Simulation summary

scandium bismuth aluminum oxide Sc$_2$BiAlO$_6$ (space group R3, no. 146); LDA; CBM effective mass: 0.90 m_e
TiSiC2 (space group P3m1); r²SCAN (remark: doubtful); CBM effective mass: 0.84 m_e
Sc$_2$GeSiO$_7$ (space group Cm, no. 8); LDA; CBM effective mass: 2.13 m_e
lead indium oxide Pb$_2$In$_2$O$_5$ (space group Ima2, no. 46); PBEsol+D3(BJ); CBM effective mass: 0.34 m_e
GeSc$_2$Se$_4$ (space group I$\bar{4}$m2, no. 119); PBE; CBM effective mass: 0.48 m_e
Mo$_2$SSe$_2$Te (space group P3m1, no. 156), ε$_{biax}$ = +1.5% in the (0001) plane, all other strains zero; LDA; CBM effective mass: 0.65 m_e
Cs2Zn2Sb2SeS5 (space group Cm); PBE+D3(BJ) (remark: doubtful); CBM effective mass: 0.26 m_e
yttrium scandium indium nitride Y$_2$Sc$_2$InN$_5$ (space group R3m, no. 160); r²SCAN; CBM effective mass: 0.39 m_e
ordered InTe$_{0.5}$Se$_{0.5}$, free-standing 2D crystal; r²SCAN; CBM effective mass: 0.45 m_e
SnMgSSe (space group Pmm2, no. 25), cell parameters taken from PbMgSSe; revPBE; CBM effective mass: 0.65 m_e
ordered Mg$_{0.2}$Zn$_{0.8}$O (space group P3m1, no. 156), +3% axial strain along [1$\bar{1}$00] at fixed cross-section; PBEsol; CBM effective mass: 0.18 m_e
Ga$_6$AlP$_3$As$_4$ (space group R3m, no. 160), +1% (0001) biaxial strain; RPBE; CBM effective mass: 0.20 m_e
ZnCdGaAl$_3$O$_8$ (space group R3m, no. 160); AM05; CBM effective mass: 0.30 m_e
ordered GeS$_{0.25}$Se$_{0.75}$ (space group P$\bar{1}$, no. 2); r2SCAN+rVV10; CBM effective mass: 0.25 m_e
TiSiO$_4$ (space group Pmma, no. 51); revPBE (remark: doubtful); CBM effective mass: 1.38 m_e
scandium lanthanum aluminum oxide ScLa$_2$AlO$_6$ (space group R3, no. 146); r²SCAN; CBM effective mass: 1.06 m_e
CsAgF2 (space group R-3m); PBEsol+U; CBM effective mass: 0.44 m_e
cesium mercury telluride Cs$_2$HgTe$_2$ (space group Pbam, no. 55); PBE; CBM effective mass: 0.36 m_e
B$_3$N$_2$P (space group Cm, no. 8); PBE; CBM effective mass: 0.50 m_e
scandium bismuth aluminum oxide ScBiAl$_2$O$_6$ (space group R32, no. 155); PBEsol; CBM effective mass: 0.47 m_e
BeZnS2 (space group P-6m2); PBEsol; CBM effective mass: 0.26 m_e
tetragonal zircon BiVO$_4$ (space group I4$_1$/amd, no. 141), +2.4% axial strain along [110] at fixed cross-section; PBE (remark: doubtful); CBM effective mass: 1.36 m_e
strontium hafnium titanium oxide Sr$_2$HfTiO$_6$ (space group Amm2, no. 38); PBE; CBM effective mass: 2.21 m_e
lanthanum lutetium scandium oxide LaLuSc$_2$O$_6$ (space group P$\bar{3}$m1, no. 164); r²SCAN; CBM effective mass: 0.92 m_e